## the reaction Ni(Me-amd)2* → Ni(CH3NC(CH3)NCH2)(Me-amd)* + H* on Al/Ni-terminated NiAl(110) precovered with 7.3 CH3 per nm², 1.64 nm² cell, Me-amd: N,N'-dimethylacetamidinate
optB88-vdW//rev-vdW-DF2 results
remark: the same calculation in rev-vdW-DF2 missed its lab check on clean surfaces' barriers; the barrier may be far too high, as the path may not begin at the reactant's lowest pose; the surface itself rearranges; the layer rearranges into a higher form than its reference, and a lower one may exist; the clean surface was searched harder than the layer; it binds differently on the clean surface
change in transition-state energy from the clean surface, with both energies relative to the gas: 2.59 eV

## reaction SiH3CH3* → CH3* + SiH3* on Co/Si-terminated CoSi(100) precovered with 3.2 Me-amd per nm², 1.56 nm² cell, Me-amd: N,N'-dimethylacetamidinate
RPBE//rev-vdW-DF2 results
remark: the layer has a lower arrangement that the search missed; the clean surface was searched harder than the layer; the clean surface's cell may differ in width; the clean surface's value is doubtful
change in transition-state energy from the clean surface, with both energies relative to the gas: 1.90 eV